First-principles data

When the Σ27 (115)[1-10] symmetric tilt grain boundary in rock-salt MgO is calculated with DFT-PBEsol (remark: not checked against measurements), the work of separation of the interface is 1.30 J m⁻².
When a short-circuited Al(111)/wurtzite Al₀.₆₇Sc₀.₃₃N(0001)/Al(111) capacitor (8 cation planes thick, ordered alloy with zigzag chains of the rarer cation, fcc Al strained to fit the film, abrupt single-domain model, with 1 N removed and 1 O added for each outermost cation at its top interface, polarized toward the top interface) is calculated with LDA on r²SCAN+rVV10 geometries (remark: not checked against measurements; an electrode reconstructed; carriers spilled into the film in r2SCAN+rVV10, so barriers and fields reflect a pinned band edge, not the interface), the electric field across the film thickness (negative when opposing the polarisation) is -5.4 MV/cm.
When the reaction GeH4 → GeH3* + H* on bare (100)-oriented Si₀.₅Ge₀.₅ surface reconstructed into a p(2×2) pattern of tilted dimers (lateral cell area: 1.22 nm²) is calculated with r²SCAN+rVV10 (remark: one random arrangement of the alloy), the length of the new Ge-Ge bond in the product is 2.42 Å and the length of the new H-Si bond in the product is 1.50 Å.
We ran DFT-r2SCAN on an O atom (bonded to 2 Ga and 1 Zn; 2.64 Å from the defect) at interstitial H (charge -1; as a hydroxyl; nearest metals Zn at 2.5 Å, Ga at 2.7 Å, In at 2.9 Å, Ga at 3.3 Å and Ga at 3.6 Å) in low-density a-InGaZnO₄ (ρ = 5.24 g/cm³) (remark: such values missed their lab check; a learned potential made the glass; metals trap two of the electrons, and in HSE06 such forms are almost never as stable as charge +1; includes a lasting rearrangement of the glass) and found that its ¹⁷O NMR quadrupolar coupling parameter C_Q is 3.74 MHz and its asymmetry parameter η of the electric field gradient tensor is 0.59.
We ran harmonic transition-state theory on rev-vdW-DF2 on the reaction CHOH* → COH* + H* on Al-terminated γ-TiAl(110) (remark: this method missed its lab check on barriers) and found that its lg(k_fwd/s⁻¹) at 200 °C is 11.0, its lg(k_fwd/s⁻¹) at 300 °C is 11.4, its lg(k_fwd/s⁻¹) at 400 °C is 11.7 and its log₁₀(k_−1/s⁻¹), reverse step, per site with θ = 1 for each reacting adsorbate, T = 300 °C is 5.7.
When SiCl₃F/t-MoSi₂(112) (Si-terminated) is calculated with rev-vdW-DF2, the adsorption-induced change in zero-point energy is 0.02 eV, the net atoms-in-molecules (AIM) charge of the adsorbate is -0.04 e, the Δφ on adsorption at 1.24 nm² per adsorbate is 0.07 eV and the top harmonic vibrational frequency of the adsorbed species is 898 1/cm.
We ran transition-state theory on ωB97M-V//r²SCAN+rVV10 on the reaction N-H* + Si3H8 → N-SiH(SiH3)2* + H2 on amorphous Si₂N₂O with surface coverages of 1.7 nm⁻² for NH₂, 3.4 nm⁻² for OH and 3.4 nm⁻² for NH (1.18 nm² slab cell, gas phase at 10 Pa) (remark: r2SCAN+rVV10 missed its lab check on sticking probabilities; its edge-sharing tetrahedra may be unusually reactive; one patch of a glass that a learned potential made; the slab has a lower form; with estimated vibrations) and found that its log10 of the net rate per site in s⁻¹ at 150 °C, ignoring competing reactions is -14.9, its log10 of the net rate per site in s⁻¹ at 250 °C, ignoring competing reactions is -12.3, its log10 of the net rate per site in s⁻¹ at 350 °C, ignoring competing reactions is -10.5 and its log10 of the net rate per site in s⁻¹ at 450 °C, ignoring competing reactions is -9.3.
When the aqueous half-reaction [Ce(C2H5NO2)(OH)(H2O)5]³⁺ + H2O + e⁻ ⇌ [Ce(C2H4NO2)(H2O)7]²⁺ (ligand, in any protonation state: glycinate) is calculated with r²SCAN-D4/SMD//B3LYP-D4 with 12 explicit outer waters (remark: the method's mean absolute error on like measurements is 0.30 V; Ce's f orbital was held fixed, which can move it by several kJ/mol), the standard potential E° vs. SHE is 0.79 V.
When the band of the Mo-C stretch of C bonded to Mo and O (mixed with the skeletal bend at C bonded to Mo and O; the higher in wavenumber of 2 such; one mode per cell) at the reacting site after the step Mo(CO)6 → Mo(CO)5* + CO on α-cristobalite SiO2(101) with 4.9 single silanols per nm² (1.6 nm² cell) is calculated with DFT-PBEsol (remark: such values missed their lab check in r2SCAN+rVV10; the product may have lower forms), the harm. freq. is 492 1/cm.
We ran RPBE + defect scattering theory on a substitutional Re atom (Re_Ta) in cubic tantalum (Ta) (space group Im3̄m, No. 229) and found that its residual resistivity per atomic percent in the dilute limit is 1.29 μΩ cm per at.%.
We ran PBE0-D3(BJ)/SMD//B3LYP-D4 with no outer waters on the aqueous conversion of [NbO(NO3)(OH)2(H2O)2] (distorted octahedral, singlet, ligand bound by 1 O) to [NbO(NO3)(OH)2(H2O)2] (pentagonal bipyramidal, singlet, ligand bound by 2 O) (ligand, in any protonation state: nitrate) (remark: not checked against measurements) and found that its standard-state Gibbs free energy change (25 °C) is 18.9 kJ mol⁻¹.
When O vacancy with 2 added F atoms near the amorphous HfO₂/amorphous In₂O₃ interface (at a depth of 2.0 Å in amorphous HfO₂ from interface 1) is calculated with DFT-HSE06 (remark: one site in one model), the spin-only total magnetic moment of the supercell, charge state 0 is 0.00 μ_B.